When InBiTe in P3̄m1, #164 (temperature: 300) is calculated with Boltzmann equation in r²SCAN+rVV10, the r2SCAN Boltzmann-equation mean phonon linewidth relative to frequency at 300 K is 1.12 % and the relative coherence contribution to the lattice thermal conductivity at 300 K (BTE, r2SCAN) is 0.88 %. When pyrochlore terbium titanate is calculated with Boltzmann equation in r²SCAN, the r2SCAN Boltzmann-equation mean phonon linewidth relative to frequency at 300 K is 19.40 %. When Y2MnFeO6 in P21/c (temperature: 300) is calculated with Boltzmann equation in r²SCAN, the r2SCAN Boltzmann-equation mean phonon linewidth relative to frequency at 300 K is 2.47 % and the relative coherence contribution to the lattice thermal conductivity at 300 K (BTE, r2SCAN) is 11.98 %. We ran Boltzmann equation in r²SCAN on inverse Heusler CoFe₂Si (temperature: 300) and found that its r2SCAN Boltzmann-equation mean phonon linewidth relative to frequency at 300 K is 0.40 % and its relative coherence contribution to the lattice thermal conductivity at 300 K (BTE, r2SCAN) is 1.00 %. We ran Boltzmann equation in r²SCAN on SnLa₂Se in R3̄m, #166 (temperature: 300) and found that its r2SCAN Boltzmann-equation mean phonon linewidth relative to frequency at 300 K is 0.73 % and its relative coherence contribution to the lattice thermal conductivity at 300 K (BTE, r2SCAN) is 0.94 %. When SnIn₂Se₄ in C2/m, #12 is calculated with Boltzmann equation in r²SCAN+rVV10, the r2SCAN Boltzmann-equation mean phonon linewidth relative to frequency at 300 K is 10.05 %. We ran Boltzmann equation in r²SCAN+rVV10 on Bi₂AgSe₃Cl in C2/m, #12 (temperature: 300) and found that its r2SCAN Boltzmann-equation mean phonon linewidth relative to frequency at 300 K is 8.74 %. When sodium orthothioborate in C2/c, #15 is calculated with Boltzmann equation in r²SCAN, the r2SCAN Boltzmann-equation mean phonon linewidth relative to frequency at 300 K is 23.00 %. When ordered Mg₀.₂₅Hg₀.₇₅Se in P4̄3m, #215 is calculated with Boltzmann equation in r²SCAN+rVV10, the r2SCAN Boltzmann-equation mean phonon linewidth relative to frequency at 300 K is 11.60 %. We ran Boltzmann equation in r²SCAN on spinel cadmium iron oxide (temperature: 300) and found that its r2SCAN Boltzmann-equation mean phonon linewidth relative to frequency at 300 K is 3.92 % and its relative coherence contribution to the lattice thermal conductivity at 300 K (BTE, r2SCAN) is 8.47 %. When Cu2ZnGeTe4 in I-42m (temperature: 300) is calculated with Boltzmann equation in r²SCAN, the r2SCAN Boltzmann-equation mean phonon linewidth relative to frequency at 300 K is 1.12 % and the relative coherence contribution to the lattice thermal conductivity at 300 K (BTE, r2SCAN) is 0.91 %. When InGdSe₂ in R3̄m, #166 is calculated with Boltzmann equation in r²SCAN, the r2SCAN Boltzmann-equation mean phonon linewidth relative to frequency at 300 K is 15.29 %. We ran Boltzmann equation in r²SCAN on InSc₂O in P6₃/mmc, #194 (temperature: 300) and found that its r2SCAN Boltzmann-equation mean phonon linewidth relative to frequency at 300 K is 0.74 % and its relative coherence contribution to the lattice thermal conductivity at 300 K (BTE, r2SCAN) is 0.60 %. When CaLi₂Br₄ in C2/m, #12 is calculated with Boltzmann equation in r²SCAN, the r2SCAN Boltzmann-equation mean phonon linewidth relative to frequency at 300 K is 3.63 %. When ordered MgTe₀.₂₅S₀.₇₅ in Pm3̄m, #221 is calculated with Boltzmann equation in r²SCAN, the r2SCAN Boltzmann-equation mean phonon linewidth relative to frequency at 300 K is 35.78 %. We ran Boltzmann equation in r²SCAN on IrFeO₄ in P2/c, #13 (temperature: 300) and found that its r2SCAN Boltzmann-equation mean phonon linewidth relative to frequency at 300 K is 1.36 % and its relative coherence contribution to the lattice thermal conductivity at 300 K (BTE, r2SCAN) is 1.94 %.